With rev-vdW-DF2, we obtain for an ordered monolayer of the phosphonic acid C4H11O3P (R-PO(OH)2 → RPO3* + H2, R = butyl) on clean ruthenium (0001) surface (remark: not checked against measurements; a small difference, which magnifies errors) a differential reaction energy per molecule from 3.17 to 3.97 molecules/nm² (negative = favorable) of -2.4 eV and a differential reaction energy per molecule from 3.97 to 4.54 molecules/nm² (negative = favorable) of -2.0 eV.
With ωB97M-V//r2SCAN+rVV10, we obtain for an inhibitor layer of butanethiol (bound by BuSH + OH* → C4H9S* + H2O) on W native oxide, modeled as a-WO₃ with 4.1 OH/nm² (1.46 nm² supercell) (remark: r2SCAN+rVV10 missed its lab check on layers' densities and losses; one patch of a glass that a learned potential made; the full layer is unfavourable at 200 °C and 100 Pa; this layer may not form) a reaction energy per molecule for raising the grafting density from 3.4 to 4.1 nm⁻² of 0.21 eV.
Calculations on an ordered monolayer of the silanetriol C6H8O3Si (O-H* + R-Si(OH)3 → O-Si(OH)2R* + H2O, R = phenyl) on hydroxylated α-cristobalite SiO₂(101) with 4.9 OH/nm² as single silanols with optB88-vdW on rev-vdW-DF2 geometries (remark: not checked against measurements; the silanes aren't cross-linked; a small difference, which magnifies errors; at one density or more, includes a rearrangement of the surface) yield a differential reaction energy per molecule from 2.45 to 4.90 molecules/nm² (negative = favorable) of -0.9 eV.
With r2SCAN+rVV10 on rev-vdW-DF2 geometries, we obtain for an ordered monolayer of the phosphonic acid C8H19O3P (R-PO(OH)2 → RPO3* + H2, R = octyl) on bare Cu(111) (remark: not checked against measurements; a small difference, which magnifies errors) a differential reaction energy per molecule from 3.64 to 4.55 molecules/nm² (negative = favorable) of -2.9 eV.
Calculations on an inhibitor layer of acetic acid (bound by AcOH + OH* → C2H3O2* + H2O) on amorphous Al₂O₃ with 7.2 OH/nm² (1.11 nm² supercell) with optB88-vdW//r2SCAN+rVV10 (remark: r2SCAN+rVV10 missed its lab check on layers' densities and losses; one patch of a glass that a learned potential made; the full layer is unfavourable at 200 °C and 100 Pa; the slab has a lower form) yield a reaction energy per molecule for raising the grafting density from 4.5 to 5.4 nm⁻² of -0.04 eV and a reaction energy per molecule for raising the grafting density from 5.4 to 6.3 nm⁻² of 0.32 eV.
Calculations on an ordered monolayer of the phosphonic acid C7H9O3P (R-PO(OH)2 → RPO3H* + H*, R = benzyl, H* on a surface anion) on bare (111) surface of Cu₂O with BEEF-vdW on rev-vdW-DF2 geometries (remark: not checked against measurements; a non-stoichiometric surface may be more stable; a small difference, which magnifies errors; at one density or more, not every molecule is bonded to the surface; at one density or more, protons moved, so the layer isn't quite the equation's product; at one density or more, includes a rearrangement of the surface) yield a differential reaction energy per molecule from 3.23 to 4.84 molecules/nm² (negative = favorable) of -0.3 eV.
Calculations on an inhibitor layer of phenol (bound by phenol → C6H5O* + ½ H2) on pristine W(110) (1.48 nm² supercell) with optB88-vdW//r2SCAN+rVV10 (remark: r2SCAN+rVV10 missed its lab check on layers' densities and losses; its electronic state is in doubt) yield a reaction energy per molecule for raising the grafting density from 2.7 to 3.4 nm⁻² of -1.27 eV.
Calculations on an inhibitor layer of pyridine (bound by pyridine → C5H4N* + ½ H2) on pristine Pt(111) (1.67 nm² supercell) with optB88-vdW//r2SCAN+rVV10 (remark: r2SCAN+rVV10 missed its lab check on layers' densities and losses) yield a reaction energy per molecule for raising the grafting density from 0 to 0.6 nm⁻² of -1.38 eV, a reaction energy per molecule for raising the grafting density from 0.6 to 1.2 nm⁻² of -1.27 eV, a reaction energy per molecule for raising the grafting density from 1.2 to 1.8 nm⁻² of -1.22 eV, a reaction energy per molecule for raising the grafting density from 1.8 to 2.4 nm⁻² of -1.08 eV, a reaction energy per molecule for raising the grafting density from 2.4 to 3 nm⁻² of -1.03 eV and a reaction energy per molecule for raising the grafting density from 3 to 3.6 nm⁻² of -0.83 eV.